Computed values

When A15 Nb3Al (Pm-3n) is calculated with MS2, the density of states N(E) averaged over approximately EF ± 0.4 eV is 1.262 states/eV per atom.
We ran r2SCAN meta-GGA on Zn replacing Co (Zn_Co) in trigonal CoCuSn2 (P-3m1, #164) (doped with 11.1% zinc) and found that its density of states N(E) averaged over approximately EF ± 0.4 eV is 0.578 states/eV per atom.
When a neutral Sn interstitial in Cd2SnSe3 (P-3m1) (24-atom cell) is calculated with DFT (PBE), the density of states N(E) averaged over approximately EF ± 0.4 eV is 0.241 states/eV per atom.
We ran DFT (PBEsol) on orthorhombic ordered MgCrPBr0.5Cl0.5 (Cmm2, #35) and found that its density of states N(E) averaged over approximately EF ± 0.4 eV is 0.375 states/eV per atom, its spin polarization around the Fermi energy is 98.61 %, its highest spin magnetic moment among all atomic sites is 3.527 μB and its mixing enthalpy with respect to Pmm2 MgCrPBr and Pmm2 MgCrPCl is 1.625 meV per atom.
When a neutral Ti vacancy (V_Ti) in trigonal Ti2Pt3Se10 (P-3m1, #164) (cell size N_atoms = 45) is calculated with GFN1-xTB (tight binding), the density of states N(E) averaged over approximately EF ± 0.4 eV is 0.682 states/eV per atom.
When WNbO4 (P-6m2) is calculated with DFT-LDA (remark: doubtful), the density of states N(E) averaged over approximately EF ± 0.4 eV is 0.328 states/eV per atom.
When N replacing C (N_C) in orthorhombic Si3C (Pmn2_1, #31) (site fraction 1/8) is calculated with GFN1-xTB (tight binding), the density of states N(E) averaged over approximately EF ± 0.4 eV is 0.179 states/eV per atom.
We ran r2SCAN+D3(BJ) on a neutral Ta vacancy (V_Ta) in rhombohedral Ta2BP (R-3m, #166) (cell size N_atoms = 28) and found that its density of states N(E) averaged over approximately EF ± 0.4 eV is 0.349 states/eV per atom.
When Si6C5Ge (Cm) is calculated with WC, the density of states N(E) averaged over approximately EF ± 0.4 eV is 0.103 states/eV per atom.
When Ga replacing Si (Ga_Si) (site 1 of 3) in orthorhombic ordered TiGe0.5Si1.5 (C222, #21) (doped with 5.56% gallium) is calculated with r2SCAN meta-GGA, the density of states N(E) averaged over approximately EF ± 0.4 eV is 0.372 states/eV per atom.
We ran DFT (PBE) on Ta3Ti (Fm-3m) and found that its density of states N(E) averaged over approximately EF ± 0.4 eV is 1.603 states/eV per atom and its mixing enthalpy (reference states: Ta and Ti, both in space group Im-3m) is 22.45 meV per atom.
When a neutral C vacancy (Vac_C) in trigonal V3CN2 (P-3m1, #164) (cell size N_atoms = 24) is calculated with DFT (PBE), the density of states N(E) averaged over approximately EF ± 0.4 eV is 0.750 states/eV per atom.
When monoclinic TaWMoAsP2 (Cm, #8) is calculated with DFT (PBE), the density of states N(E) averaged over approximately EF ± 0.4 eV is 0.431 states/eV per atom and the mixing enthalpy with respect to Amm2 TaWMoP3 and Amm2 TaWMoAs3 is 20.56 meV per atom.
We ran DFT-LDA on ZrTiS2Se2 (P-3m1) and found that its density of states N(E) averaged over approximately EF ± 0.4 eV is 0.221 states/eV per atom, its Hill-averaged shear modulus GH is 35.34 GPa, its E_Hill is 85.65 GPa, its elastic stiffness constant C11 is 137.5 GPa, its elastic stiffness constant C12 is 30.29 GPa and its elastic stiffness constant C13 is 16.81 GPa.
When tetragonal ordered Hf0.5Zr0.5NbO4 (I-42m, #121) is calculated with r2SCAN meta-GGA (remark: doubtful), the density of states N(E) averaged over approximately EF ± 0.4 eV is 0.509 states/eV per atom.
We ran DFT (PBE) on Bi substituting for Mo in TiMoTe4 (P-6m2) (1 in 4) and found that its density of states N(E) averaged over approximately EF ± 0.4 eV is 0.680 states/eV per atom.
When tetragonal CuCr2S4 (I4_1/amd, #141) is calculated with r2SCAN meta-GGA, the density of states N(E) averaged over approximately EF ± 0.4 eV is 0.334 states/eV per atom, the spin polarization around the Fermi energy is 71.38 % and the highest spin magnetic moment among all atomic sites is 2.603 μB.
We ran DFT (PBEsol) on Zr replacing Ti (Zr_Ti) (site 2 of 2) in monoclinic Ti2IrPtSi4 (Pm, #6) (site fraction 1/8) and found that its density of states N(E) averaged over approximately EF ± 0.4 eV is 0.459 states/eV per atom.
When trigonal CaCdNi5Zn5 (P3m1, #156) is calculated with PBE+rVV10L, the density of states N(E) averaged over approximately EF ± 0.4 eV is 0.634 states/eV per atom.
When neutral N in an interstitial position (N_i) in orthorhombic PdCo3Si8 (Cmmm, #65) (cell size N_atoms = 24) is calculated with DFT-LDA, the density of states N(E) averaged over approximately EF ± 0.4 eV is 0.240 states/eV per atom.
When O substituting for N (next to 1 Hf and 5 Ti) in HfTi3N4 (Cmmm) (25% O) is calculated with r2SCAN meta-GGA, the density of states N(E) averaged over approximately EF ± 0.4 eV is 0.362 states/eV per atom.
When Pb2NbTiO6 (P4/mmm) is calculated with DFT-LDA, the density of states N(E) averaged over approximately EF ± 0.4 eV is 0.240 states/eV per atom.
We ran DFT (PBEsol) on W replacing Hf (W_Hf) in trigonal ordered Hf0.5Ti0.5TaNbC3 (P3m1, #156) (site fraction 1/4) and found that its density of states N(E) averaged over approximately EF ± 0.4 eV is 0.326 states/eV per atom.
When monoclinic ordered WAsI0.25Br0.75 (Pm, #6) is calculated with r2SCAN meta-GGA, the density of states N(E) averaged over approximately EF ± 0.4 eV is 0.403 states/eV per atom.